Formula, Symmetry, System, Method, Remark, Franck–Condon relaxation energy in charge state +2 after a vertical transition from charge state +1 [eV], "Huang–Rhys factor in charge state +2, starting from the geometry of charge state +1"
monoclinic hafnium oxide, P21/c, "chromium incorporated on the hafnium sublattice, total magnetic moment 2 μB for q = +2 and 1 μB for q = +1", r²SCAN, the same atoms are lower as another defect; the spin is unsure; one charge would lose its carrier to a band; from an extrapolated curve; such values missed their lab check, 0.71, 23